Computed values

r2SCAN run on NbV3Mo2Si2 (Pmm2) finished: calculated energy band gap = 0.00 eV
r2SCAN run on MnPd (P4/mmm), at 6 GPa (remark: not the ground state; doubtful: it relaxed to a cell whose proportions differ from the given one's by over 8%) finished: density of electronic states g(E) within roughly 0.2 eV on either side of the Fermi level = 0.355 states/eV per atom, Fermi-surface average of vF = 7.331 10⁵ m/s, spin polarisation in the vicinity of the Fermi level = -21.08 %, maximum atom-resolved spin moment = 4.114 Bohr magnetons [expt.: MnPd (CuAuI type, P4/mmm) at ambient pressure: ordered moment 4.4 μB (for Mn, 298 K, neutron diffraction)]
AM05 run on Cs3RbOCl2 (Immm) finished: E_f = -1.76 eV atom⁻¹
HSE06 run on Ti4GaSiC2 (P-6m2), on the lattice of Ti4CdSiC2 finished: density of electronic states g(E) within roughly 0.2 eV on either side of the Fermi level = 0.296 states/eV per atom
r2SCAN run on Ir3Cu (I4/mmm) finished: ρ = 19.39 g/cm3, ⟨dNN⟩ = 2.682 angstrom, a = 3.793 angstrom, cell length c = 7.623 angstrom, average nearest-neighbor distance at the 12-coordinate Cu site = 2.686 angstrom
PBEsol run on LiCd2GaS4 (I-4), +4.5% biaxial strain in the (001) plane finished: CBM effective mass = 0.19 m0
MACE-MPA-0 (machine-learned potential) run on CsMoSeO6 (P312) finished: softest optical mode frequency at q = 0 (negative if unstable) = -51.49 cm^-1
PET-OMat-S (machine-learned potential) run on VNi8 (I4/mmm) finished: polycrystalline shear modulus in the Voigt-Reuss-Hill approximation = 92.40 GPa, modulus of elasticity (Hill average) = 240.8 GPa, C11 = 352.0 GPa, C12 = 86.45 GPa, C13 = 170.8 GPa, C33 = 274.3 GPa
HSE06 run on KScIn2Br6 (R3), R3 order with 80% unlike pairs finished: V/N = 37.3 Å^3/atom
r2SCAN run on Sn2Pb3Se2Te3 (R-3m) finished: ρ = 7.346 g/cm3, ⟨dNN⟩ = 3.139 angstrom, a = 4.474 angstrom, cell length c = 54.75 angstrom, average nearest-neighbor distance at the 6-coordinate Pb site = 3.156 angstrom
rev-vdW-DF2 run on ZrHfSnS6 (P3m1) finished: E_f = -1.32 eV atom⁻¹
HSE06 run on SrHOCl (P63mc) finished: CBM effective mass = 0.41 m0